optB88-vdW//r2SCAN+rVV10 gives the reaction O-[C4H12NSi]* + Mo(NtBu)2(NMe2)2 → O-Mo(NtBu)2(NMe2)* + [C4H12NSi]NMe2 (Mo(NtBu)2(NMe2)2 = bis(tert-butylimido)bis(dimethylamido)molybdenum) at a full inhibitor layer of bis(dimethylamino)dimethylsilane (bound by SiMe2(NMe2)2 + H* → SiC4H12N* + C2H7N; 1.8 per nm²), less one molecule per cell, on a-Al2O3 (7.2 OH/nm²) (1.11 nm² surface unit cell) (remark: not checked against measurements; an unconfirmed saddle; crowded by its periodic images; one patch of a glass that a learned potential made; other bonds change too; the slab has a lower form) an activation barrier (from the adsorbed state) of 1.74 eV. r2SCAN + T-matrix and Boltzmann transport gives interstitial Cu in 3C-SiC [F-43m] (charge +1, no free-carrier scattering, 1e20 defects/cm³) (remark: this method missed its lab check on dopants that give free carriers; the defect's scattering is probably a little low) a mean phonon-defect scattering rate (2 THz) of 0.61 ns⁻¹, a mean phonon-defect scattering rate (3 THz) of 5.9 ns⁻¹, a mean phonon-defect scattering rate (4 THz) of 80 ns⁻¹, a mean phonon-defect scattering rate (6 THz) of 110 ns⁻¹, a mean phonon-defect scattering rate (8 THz) of 61 ns⁻¹ and a mean phonon-defect scattering rate (12 THz) of 74 ns⁻¹. HSE06 predicts that Zn and Ta co-doped wurtzite GaN (8.33% and 4.17% of cation sites, respectively) (fully relaxed, single Ga42Zn4Ta2N48 SQS) (remark: not checked against measurements) has an electromechanical coupling kt² of 1.9 %. LDA predicts that perovskite-type BaTiO3 with 1 Ba on the Ti sublattice and 1 vacancy on the O sublattice per 8 formula units (most stable arrangement identified, unstressed, Cm (No. 8), pseudo-cubic frame a ≤ b ≤ c, mechanically clamped monodomain at 0 K) (remark: the same calculation in r2SCAN+rVV10 missed its lab check; the cell is polar, so this may be a frozen ferroelectric's response; its symmetry isn't settled) has a mean static permittivity of 57.3, a static permittivity along a of 76.6, a static permittivity along b of 76.6 and a static permittivity along c of 18.5. rev-vdW-DF2 on r2SCAN+rVV10 geometries predicts that one Cu atom on free-standing monolayer h-BN with a 21.8° tilt boundary of pentagons and heptagons, with B-B bonds (remark: not checked against measurements) has a barrier to pass through the sheet from where it lands (from above) of 3.36 eV and a barrier to pass through the sheet from where it lands (from below) of 2.91 eV. rev-vdW-DF2 gives dissociation of adsorbed CH2CHCH2 into CH2CHCH* and H* on Si-terminated CoSi2(111) (remark: this method missed its lab check; the barrier may be too low, as DFT didn't follow the whole path) an activation barrier from the adsorbed reactant of 0.89 eV. optB88-vdW//rev-vdW-DF2 predicts that the loss of one Cl atom from adsorbed BCl3 to the Mo(110) surface, leaving BCl2* and Cl* (remark: not checked against measurements) has a reaction energy (each species adsorbed separately) of -0.96 eV. DD-PBE0 on HSE06 geometries predicts that substitutional Cu on the Si site in zinc-blende SiGe [F-43m] (an ordered alloy, charge -2, spin 1/2, about Cs symmetry, nucleus: Si with 4 Ge at 2.40 to 2.41 Å, 6.12 Å from the atom with the most spin, mean of 2 alike) (remark: the isotropic part lacks core polarization) has an isotropic ²⁹Si hyperfine coupling a of -7.52 MHz and an axial ²⁹Si hyperfine coupling b (A∥ = a + 2b) of -1.68 MHz. r²SCAN gives an In atom (bonded to 6 O; 3.95 Å from the defect) at an O vacancy (charge +2; the missing O was bonded to 3 In; nearest metals In at 2.3 Å, In at 2.4 Å, In at 2.5 Å, In at 2.8 Å and Ga at 3.7 Å) in amorphous In-Ga oxide (In:Ga = 3:1) (remark: such values missed their lab check, which had only other elements; a learned potential made the glass; the sign means little, as η is near 1) a quadrupole coupling C_Q of ¹¹⁵In of -104 MHz and a field-gradient asymmetry η of 0.97. rev-vdW-DF2 predicts that the elementary step SiHCH3* → CH3* + SiH* on Si-terminated RhSi(011) in the MnP structure (b < a < c setting) (remark: not checked against measurements) has a reaction energy (each species adsorbed separately) of 0.04 eV. ωB97M-V//PBE0-D3(BJ) gives the gas-phase reaction SiH(NMe2)3 + NH3 → Si(NH2)(NMe2)3 + H2 (remark: not checked against measurements; the barrier from the reactants' complex may be much higher) an activation enthalpy at 298 K (one step, from separated reactants) of 165.9 kJ/mol, a Gibbs energy of activation at 298 K and 1 bar (one step, from separated reactants) of 214 kJ/mol, a Gibbs energy of activation at 500 K and 1 bar (one step, from separated reactants) of 247 kJ/mol and a Gibbs energy of activation at 700 K and 1 bar (one step, from separated reactants) of 278 kJ/mol. binary-encounter-Bethe (BEB) theory on Hartree-Fock orbitals with an ωB97M-V threshold gives gaseous SiMe3(OPh) (name: trimethyl(phenoxy)silane) (remark: not checked against measurements) an electron-impact ionization rate coefficient (Maxwellian electrons, kT = 2 eV) of 6.8e-16 m³/s, an electron-impact ionization rate coefficient (Maxwellian electrons, kT = 3 eV) of 5e-15 m³/s, an electron-impact ionization rate coefficient (Maxwellian electrons, kT = 5 eV) of 3.1e-14 m³/s and an electron-impact ionization rate coefficient (Maxwellian electrons, kT = 10 eV) of 1.7e-13 m³/s. r2SCAN on r2SCAN+rVV10 geometries gives V_N at a (11-20) 180° domain wall in wurtzite AlN (armchair inversion domain boundary, defect charge state +3, one defect per 107 Å² of wall area, wall kept planar as it moves) (remark: not checked against measurements; uncorrected for its images' field, which can attract the wall) a barrier for the wall to step through the defect (easier direction) of 1.662 eV, a barrier for the wall to step through the defect (harder direction) of 1.662 eV, a highest overall climb for the wall to pass the defect (easier direction) of 2.465 eV and a highest overall climb for the wall to pass the defect (harder direction) of 2.672 eV. r2SCAN+rVV10 gives one Kr atom in hydrogenated amorphous SiC with 42 atomic percent hydrogen (simulated as Si40C44H60) (at the minimum-energy site of one simulation cell, centre 2.27 Å from the closest atom of the guest-free glass, closest contact Kr···H = 2.40 Å) (remark: not checked against measurements; the glass is a bond-switching model) a solution energy (from the free gas, negative if bound) of 0.22 eV and a zero-point correction to the solution energy of 0.02 eV. PBEsol predicts that perovskite SrTiO3 with 1 Hf for Ti in 4 formula units ((001) film at -1% biaxial strain, space group P1) (remark: not checked against measurements; functionals give different space groups; for one orientation of the dopants) has a lowest zone-center optical phonon (20-atom cell, no LO-TO splitting) of 28 cm-1 and a highest zone-center optical phonon (20-atom cell, no LO-TO splitting) of 832 cm-1. RPBE gives an individual Sn atom on the (111) surface of Ag (remark: the same calculation in r2SCAN+rVV10 missed its lab check on metal adatoms) an adsorption energy from the free atom (negative if bound) of -2.245 eV.